First-principles data

Task: estimate the r2SCAN+rVV10 result for Ag2AlSnSe4 (space group I-4).
Answer: ħω_p 1.24 eV, vF,rms 2.24 ×10⁵ m/s, product of electrical resistivity ρ and carrier mean free path λ 80.8 ×10⁻¹⁶ Ω m², min. plasma freq. 0.99 eV, maximum plasma frequency 1.34 eV and product of bulk resistivity and mean free path (ρ0λ) along the optimal axis 70.1 ×10⁻¹⁶ Ω m²

Q: What does DFT-r2SCAN give for Pu2AsO2 (space group P-3m1)?
A: The ħω_p is 0.67 eV, the vF,rms is 0.58 ×10⁵ m/s, the product of electrical resistivity ρ and carrier mean free path λ is 73.6 ×10⁻¹⁶ Ω m², the min. plasma freq. is 0.62 eV, the maximum plasma frequency is 0.75 eV and the product of bulk resistivity and mean free path (ρ0λ) along the optimal axis is 63.7 ×10⁻¹⁶ Ω m².

Task: estimate the DFT-r2SCAN result for MnAl5 (space group P6322).
Answer: ħω_p 2.76 eV, vF,rms 3.28 ×10⁵ m/s, product of electrical resistivity ρ and carrier mean free path λ 23.0 ×10⁻¹⁶ Ω m², min. plasma freq. 2.74 eV, maximum plasma frequency 2.81 eV and product of bulk resistivity and mean free path (ρ0λ) along the optimal axis 21.9 ×10⁻¹⁶ Ω m²

Task: estimate the DFT-r2SCAN result for Zr3CoZn (space group C2/m).
Answer: ħω_p 2.48 eV, vF,rms 2.06 ×10⁵ m/s, product of electrical resistivity ρ and carrier mean free path λ 17.9 ×10⁻¹⁶ Ω m², min. plasma freq. 1.99 eV, maximum plasma frequency 2.97 eV and product of bulk resistivity and mean free path (ρ0λ) along the optimal axis 12.8 ×10⁻¹⁶ Ω m²

Task: estimate the DFT-r2SCAN result for Mg2RhIr5B2 (space group P4/mbm).
Answer: ħω_p 3.93 eV, vF,rms 3.84 ×10⁵ m/s, product of electrical resistivity ρ and carrier mean free path λ 14.7 ×10⁻¹⁶ Ω m², min. plasma freq. 2.66 eV, maximum plasma frequency 5.69 eV and product of bulk resistivity and mean free path (ρ0λ) along the optimal axis 7.50 ×10⁻¹⁶ Ω m²

Task: estimate the DFT-r2SCAN result for Ba3Au2Sn2 (space group C2/m).
Answer: ħω_p 2.48 eV, vF,rms 3.84 ×10⁵ m/s, product of electrical resistivity ρ and carrier mean free path λ 33.1 ×10⁻¹⁶ Ω m², min. plasma freq. 1.26 eV, maximum plasma frequency 3.31 eV and product of bulk resistivity and mean free path (ρ0λ) along the optimal axis 19.8 ×10⁻¹⁶ Ω m²

Task: estimate the DFT-r2SCAN result for Sr2InZrO6 (space group P21/c).
Answer: ħω_p 1.20 eV, vF,rms 1.06 ×10⁵ m/s, product of electrical resistivity ρ and carrier mean free path λ 40.2 ×10⁻¹⁶ Ω m², min. plasma freq. 1.16 eV, maximum plasma frequency 1.24 eV and product of bulk resistivity and mean free path (ρ0λ) along the optimal axis 39.5 ×10⁻¹⁶ Ω m²

Q: What does DFT-r2SCAN give for MgVGe (space group P4/nmm)?
A: The ħω_p is 0.82 eV, the vF,rms is 2.24 ×10⁵ m/s, the product of electrical resistivity ρ and carrier mean free path λ is 174 ×10⁻¹⁶ Ω m², the min. plasma freq. is 0.71 eV, the maximum plasma frequency is 1.02 eV and the product of bulk resistivity and mean free path (ρ0λ) along the optimal axis is 114 ×10⁻¹⁶ Ω m².

Task: estimate the DFT-r2SCAN result for Ba3RuN3 (space group Cmcm).
Answer: ħω_p 0.49 eV, vF,rms 1.24 ×10⁵ m/s, product of electrical resistivity ρ and carrier mean free path λ 295 ×10⁻¹⁶ Ω m², min. plasma freq. 0.42 eV, maximum plasma frequency 0.56 eV and product of bulk resistivity and mean free path (ρ0λ) along the optimal axis 240 ×10⁻¹⁶ Ω m²

Task: estimate the DFT-r2SCAN result for Sc2MgAg (space group P4/mmm).
Answer: ħω_p 2.88 eV, vF,rms 4.18 ×10⁵ m/s, product of electrical resistivity ρ and carrier mean free path λ 26.2 ×10⁻¹⁶ Ω m², min. plasma freq. 2.11 eV, maximum plasma frequency 3.99 eV and product of bulk resistivity and mean free path (ρ0λ) along the optimal axis 14.3 ×10⁻¹⁶ Ω m²

Q: What does DFT-r2SCAN give for V3CrFe2 (space group P4/mmm)?
A: The ħω_p is 4.47 eV, the vF,rms is 3.97 ×10⁵ m/s, the product of electrical resistivity ρ and carrier mean free path λ is 10.3 ×10⁻¹⁶ Ω m², the min. plasma freq. is 4.34 eV, the maximum plasma frequency is 4.73 eV and the product of bulk resistivity and mean free path (ρ0λ) along the optimal axis is 9.05 ×10⁻¹⁶ Ω m².

Task: estimate the DFT-r2SCAN result for Ti8Cu3Ag (space group P4/mmm).
Answer: ħω_p 3.02 eV, vF,rms 3.31 ×10⁵ m/s, product of electrical resistivity ρ and carrier mean free path λ 19.0 ×10⁻¹⁶ Ω m², min. plasma freq. 2.37 eV, maximum plasma frequency 3.29 eV and product of bulk resistivity and mean free path (ρ0λ) along the optimal axis 15.5 ×10⁻¹⁶ Ω m²

Q: What does DFT-r2SCAN give for TmPdSn (space group P-62m)?
A: The ħω_p is 3.29 eV, the vF,rms is 5.09 ×10⁵ m/s, the product of electrical resistivity ρ and carrier mean free path λ is 23.8 ×10⁻¹⁶ Ω m², the min. plasma freq. is 2.73 eV, the maximum plasma frequency is 4.20 eV and the product of bulk resistivity and mean free path (ρ0λ) along the optimal axis is 14.6 ×10⁻¹⁶ Ω m².

Task: estimate the r2SCAN+rVV10 result for TaNbCS2 (space group P3m1).
Answer: ħω_p 4.00 eV, vF,rms 5.97 ×10⁵ m/s, product of electrical resistivity ρ and carrier mean free path λ 19.7 ×10⁻¹⁶ Ω m², min. plasma freq. 1.08 eV, maximum plasma frequency 4.83 eV and product of bulk resistivity and mean free path (ρ0λ) along the optimal axis 13.5 ×10⁻¹⁶ Ω m²

Q: What does DFT-r2SCAN give for LaCoAl5 (space group P4/mmm)?
A: The ħω_p is 4.37 eV, the vF,rms is 7.18 ×10⁵ m/s, the product of electrical resistivity ρ and carrier mean free path λ is 19.0 ×10⁻¹⁶ Ω m², the min. plasma freq. is 2.44 eV, the maximum plasma frequency is 5.07 eV and the product of bulk resistivity and mean free path (ρ0λ) along the optimal axis is 14.2 ×10⁻¹⁶ Ω m².

Task: estimate the DFT-r2SCAN result for ScNb2Co9 (space group R-3m).
Answer: ħω_p 2.64 eV, vF,rms 1.84 ×10⁵ m/s, product of electrical resistivity ρ and carrier mean free path λ 15.4 ×10⁻¹⁶ Ω m², min. plasma freq. 2.36 eV, maximum plasma frequency 2.77 eV and product of bulk resistivity and mean free path (ρ0λ) along the optimal axis 14.0 ×10⁻¹⁶ Ω m²